Simulation summary

Crystal	Space group	Case	Method	Remark	Highest optical phonon frequency at Γ [cm-1]
Na₂RbCs₃P₂	P3m1, #156	-	r²SCAN	without LO-TO splitting	173
ScSbSe	I4/mmm, #139	same cell size and shape as ScAsSe	PET-OMat-S (machine-learned potential)	without LO-TO splitting	271
Ca2MgCrO6	I4/m	-	HSE	without LO-TO splitting	820
BeNaN	Cmce, #64	-	PET-OMat-S (machine-learned potential)	without LO-TO splitting	971
W₂ZrSSe₅	P3m1, #156	-	rVV10	without LO-TO splitting	344
GaTiHfC	P3̄m1, #164	-	GGA-PBEsol	without LO-TO splitting	644
VTiSi	P4/nmm, #129	-	PET-OMat-S (machine-learned potential)	without LO-TO splitting	395
AlAuTi	F4̄3m, #216	-	rev-vdW-DF2	without LO-TO splitting	276
tin sesquioxide (Sn₂O₃)	R3̄, #148	biaxially strained by +2.4% in the (0001) plane	rVV10	without LO-TO splitting	562
TaZnGaMg	I-4m2	on the lattice of TaZnGaAl	HISS	without LO-TO splitting	412
ZnBi2ZrO6	R3	-	r²SCAN	without LO-TO splitting	674
K2HfWO6	Fm-3m	-	PET-OMAD-S (machine-learned potential)	without LO-TO splitting	901
monoclinic Cu₂SiS₃	-	[010], [100] shear strain component = +1.8%	MACE-MPA-0 (machine-learned potential)	without LO-TO splitting	512
PtPbBiO6	P312	+2.4% biaxial strain in the (0001) plane	r²SCAN	without LO-TO splitting	554
Sc2TeSe3	P1	-3% biaxial strain in the (010) plane	r²SCAN	without LO-TO splitting	292
L12 PtFe₃	Pm3̄m, #221	biaxially strained by +3% in the (111) plane	MEAM (force field)	without LO-TO splitting	227